DFT results

Task: estimate the DFT (r2SCAN) result for ScHfPd4Si2 (Amm2).
Answer: minimum Pd–Si interatomic distance 2.44 Å, minimum Hf–Si interatomic distance 2.76 Å and minimum Sc–Si interatomic distance 2.77 Å

Q: What does DFT (r2SCAN) give for Li3Cu4F12 (Im-3)?
A: The minimum Li–F interatomic distance is 1.96 Å and the minimum Cu–F interatomic distance is 1.97 Å.

Q: What does DFT (r2SCAN) give for Ba3Ag8In3 (C2/m)?
A: The minimum Ag–In interatomic distance is 2.76 Å, the nearest-neighbour spacing d(Ag–Ag) is 2.83 Å and the minimum Ba–Ag interatomic distance is 3.24 Å.

Task: estimate the r²SCAN+U result for RbFeCl3 (C2/c).
Answer: minimum Fe–Cl interatomic distance 2.44 Å and minimum Rb–Cl interatomic distance 3.53 Å

Q: What does DFT (r2SCAN) give for TaMnFeGe (F-43m)?
A: The minimum Mn–Ge interatomic distance is 2.54 Å, the minimum Ta–Fe interatomic distance is 2.54 Å and the minimum Ta–Mn interatomic distance is 2.54 Å.

Q: What does DFT (r2SCAN) give for SrCaMg2F8 (I-4)?
A: The minimum Mg–F interatomic distance is 1.90 Å, the minimum Ca–F interatomic distance is 2.36 Å and the minimum Sr–F interatomic distance is 2.44 Å.

Q: What does r²SCAN+U give for Co2(SO4)3 (Pbcn)?
A: The minimum S–O interatomic distance is 1.45 Å and the minimum Co–O interatomic distance is 1.91 Å.

Task: estimate the DFT (r2SCAN) result for Cu2Au2Ga (Cmc21).
Answer: nearest-neighbour spacing d(Cu–Cu) 2.52 Å, minimum Cu–Ga interatomic distance 2.55 Å and minimum Cu–Au interatomic distance 2.56 Å

Q: What does DFT (r2SCAN) give for Ti5Mn4Fe (P4/mmm)?
A: The minimum Ti–Fe interatomic distance is 2.58 Å and the minimum Ti–Mn interatomic distance is 2.60 Å.

Task: estimate the r²SCAN+rVV10 result for Ba2MgUSe5 (Cmc21).
Answer: minimum Mg–Se interatomic distance 2.49 Å, minimum U–Se interatomic distance 2.76 Å and minimum Ba–Se interatomic distance 3.19 Å

Q: What does DFT (r2SCAN) give for Zr2TiNi3PdAs4 (Pm)?
A: The minimum Ni–As interatomic distance is 2.34 Å, the minimum Pd–As interatomic distance is 2.47 Å, the minimum Zr–As interatomic distance is 2.60 Å and the minimum Ti–As interatomic distance is 2.66 Å.

Q: What does r²SCAN+rVV10 give for HgCl2 (Pnma)?
A: The minimum Hg–Cl interatomic distance is 2.31 Å.

Task: estimate the DFT (r2SCAN) result for BaAgSi (Immm).
Answer: nearest-neighbour spacing d(Si–Si) 2.33 Å, minimum Ag–Si interatomic distance 2.56 Å and minimum Ba–Ag interatomic distance 3.47 Å

Q: What does DFT (r2SCAN) give for Ca4GaSb (Pnma)?
A: The minimum Ca–Ga interatomic distance is 3.03 Å and the minimum Ca–Sb interatomic distance is 3.11 Å.

Task: estimate the r²SCAN+rVV10 result for Cs2LiErBr6 (R-3m).
Answer: minimum Li–Br interatomic distance 2.69 Å, minimum Er–Br interatomic distance 2.73 Å and minimum Cs–Br interatomic distance 3.84 Å

Task: estimate the DFT (r2SCAN) result for FrRh(SO4)2 (P-1).
Answer: minimum S–O interatomic distance 1.45 Å, minimum Rh–O interatomic distance 2.02 Å and minimum Fr–O interatomic distance 3.14 Å

Task: estimate the DFT (r2SCAN) result for Sc12Ni6Cu (Im-3).
Answer: nearest-neighbour spacing d(Ni–Ni) 2.35 Å, minimum Sc–Ni interatomic distance 2.45 Å and minimum Sc–Cu interatomic distance 3.11 Å

Task: estimate the DFT (r2SCAN) result for Mn2Co5GeB2 (P4/mbm).
Answer: minimum Co–B interatomic distance 2.01 Å, minimum Co–Ge interatomic distance 2.39 Å and minimum Mn–B interatomic distance 2.41 Å

Q: What does DFT (r2SCAN) give for CaLaPH2 (Cmcm)?
A: The minimum Ca–H interatomic distance is 2.29 Å, the minimum La–H interatomic distance is 2.48 Å and the minimum Ca–P interatomic distance is 2.86 Å.

Task: estimate the DFT (r2SCAN) result for PdAgZn2 (Fm-3m).
Answer: minimum Ag–Zn interatomic distance 2.67 Å and minimum Pd–Zn interatomic distance 2.67 Å

Q: What does DFT (r2SCAN) give for La2NiPN (P21/m)?
A: The minimum Ni–N interatomic distance is 1.92 Å, the minimum Ni–P interatomic distance is 2.31 Å and the minimum La–N interatomic distance is 2.37 Å.

Task: estimate the DFT (r2SCAN) result for Sc5ZrAl2 (Pbam).
Answer: minimum Sc–Al interatomic distance 3.08 Å, minimum Sc–Zr interatomic distance 3.08 Å and nearest-neighbour spacing d(Sc–Sc) 3.11 Å

Task: estimate the DFT (r2SCAN) result for SrCo4Sb12 (Im-3).
Answer: minimum Co–Sb interatomic distance 2.57 Å and minimum Sr–Sb interatomic distance 3.44 Å

Q: What does DFT (r2SCAN) give for Fr2NaSbF6 (Fm-3m)?
A: The minimum Sb–F interatomic distance is 2.22 Å, the minimum Na–F interatomic distance is 2.38 Å and the minimum Fr–F interatomic distance is 3.25 Å.

Q: What does DFT (r2SCAN) give for Ag6Zn5Sn (P2/m)?
A: The minimum Ag–Zn interatomic distance is 2.68 Å, the nearest-neighbour spacing d(Zn–Zn) is 2.76 Å and the minimum Ag–Sn interatomic distance is 2.86 Å.

Task: estimate the r²SCAN+U result for CePu2O4 (Fd-3m).
Answer: minimum Ce–O interatomic distance 2.36 Å and minimum Pu–O interatomic distance 2.40 Å

Q: What does DFT (r2SCAN) give for Y2Pt3InAl4 (P-4m2)?
A: The minimum Pt–Al interatomic distance is 2.41 Å, the minimum In–Al interatomic distance is 2.65 Å and the minimum Y–Pt interatomic distance is 3.21 Å.

Task: estimate the DFT (r2SCAN) result for V12Ge3As (Pmmm).
Answer: nearest-neighbour spacing d(V–V) 2.35 Å, minimum V–As interatomic distance 2.63 Å and minimum V–Ge interatomic distance 2.64 Å

Q: What does DFT (r2SCAN) give for CeFe2Al8 (Pbam)?
A: The minimum Fe–Al interatomic distance is 2.32 Å and the minimum Ce–Al interatomic distance is 3.14 Å.

Task: estimate the DFT (r2SCAN) result for Sr2Sc2(B2O5)(BO3)2 (P-1).
Answer: minimum B–O interatomic distance 1.35 Å, minimum Sc–O interatomic distance 2.03 Å and minimum Sr–O interatomic distance 2.53 Å

Q: What does DFT (r2SCAN) give for CaAgZn2 (Cmcm)?
A: The nearest-neighbour spacing d(Zn–Zn) is 2.53 Å, the minimum Ag–Zn interatomic distance is 2.73 Å and the minimum Ca–Ag interatomic distance is 2.98 Å.

Task: estimate the r²SCAN+rVV10 result for Na2MgSnSe4 (C2).
Answer: minimum Sn–Se interatomic distance 2.53 Å, minimum Mg–Se interatomic distance 2.56 Å and minimum Na–Se interatomic distance 2.85 Å